First-principles data

HfTe in P4/nmm, no. 129 was studied in r2SCAN+D4, where its mean atomic volume equals 25.2 Å^3/atom.